First-principles data

r²SCAN+rVV10 run on amorphous SiO2 surface with 4.1 OH groups per nm², band of the rock of CH3 bonded to C (2 modes per cell) at the reacting site after the step O-H* + SiMe3(NEt2) → O-SiMe2(NEt2)* + CH4, 1.5 nm² per periodic cell (remark: such values missed their lab check in r2SCAN+rVV10; one small patch, and a learned potential made the glass; the product may have lower forms) finished: ω_harm (intensity-weighted mean) = 1107 cm^-1, harmonic band position after H → D exchange = 916 cm^-1